Simulation summary

We ran RPBE at r2SCAN's lattice on an oxygen vacancy paired with a carbon dopant on an oxygen site in ferroelectric orthorhombic HfO2 (C1-symmetric defect at the 4-fold O site, q = -2) and found that its average C–Hf bond length over 4 bonds to the defect C is 2.108 Å.